First-principles data

Formula, Space group, System, Method, Remark, Result
cesium samarium manganese selenide (CsSmMnSe₃), Cmcm, "(0 2 1) facet, outermost layer a half layer of Sm, subsurface Se, from the bulk band edges", HSE06, 4f levels left out, CBM depth below vacuum 1.7 eV
tetragonal PbTiO₃, P4mm, "fluorine dopant on an oxygen site (FO), 1b lattice site, (x, y, z) = (0.5, 0.5, 0.84), growth limit where this defect forms most easily", r2SCAN with HSE06 band edges, further charges may be stable, defect formation energy at the valence band maximum (q = +1) -1.49 eV; defect formation energy at the valence band maximum (q = 0) 1.05 eV
HgGa₄As₄Se, R3m, antisite gallium on the mercury sublattice (GaHg), HSE06, -, (0/+) donor level above the valence band 0.98 eV; (0/+) donor level below the conduction band 0.00 eV
diamond cubic Si, -, aluminum–aluminum defect pair (AlSi–AlSi), HSE06, -, (-/0) acceptor level above the valence band 0.46 eV; (-/0) acceptor level below the conduction band 0.68 eV; (2-/-) double acceptor level above the valence band 1.04 eV; (2-/-) double acceptor level below the conduction band 0.10 eV
hafnium tin oxide (Hf₃SnO₈), P2, "promethium dopant on a hafnium site (PmHf), direct coordinates 0.5 0.5 0, Wyckoff symbol 1c", r2SCAN with HSE06 band edges, -, "N_unpaired (excluding 4f, q = +3) 0.00; N_unpaired (excluding 4f, q = 0) 1; N_unpaired (excluding 4f, q = -1) 0.00"
La6Ir2Te3Se, C2/m, "(001) surface, ending in half a plane of Se over La", r2SCAN+rVV10, -, workfunction 3.6 eV
η-Zr₄Pd₂O, -, "neutral oxygen-site vacancy (VO), O-rich limit", r²SCAN, -, E_f 6.2 eV
Rb₄P₂S₆·6H₂O, P2₁/c, "(1 1 1̄) facet, outermost layer 4 H (out of RbS₂H₄), subsurface O, O (out of RbO), Rb, Rb (out of RbO), RbS₂ (out of RbS₂H₄) and H, from the bulk band edges", r²SCAN, -, CBM depth below vacuum 0.6 eV
Ag₂In₂Te₃S, C2, "(2 0 1̄) facet, outermost layer Ag, subsurface S, from the bulk band edges", HSE06, -, CBM depth below vacuum 4.6 eV
Au-In compound Au₂In, I4/mmm, "(0 0 1) facet, outermost layer Au, subsurface In", r²SCAN, -, outward relaxation of surface Au atoms relative to the slab center -0.24 Å
potassium sodium sulfide (KNaS), Pnma, "sodium-site vacancy (VNa), optimal growth conditions for forming the defect", r2SCAN with HSE06 band edges, further charges may be stable, ΔH_f (E_F = E_VBM + E_g/2) 0.13 eV
Nd(SO₄)(OH), P2₁/c, zirconium dopant on a neodymium site (ZrNd), HSE06, 4f levels left out, (0/+) donor level above the valence band 4.84 eV; (0/+) donor level below the conduction band 2.55 eV; (-/0) acceptor level above the valence band 6.69 eV; (-/0) acceptor level below the conduction band 0.70 eV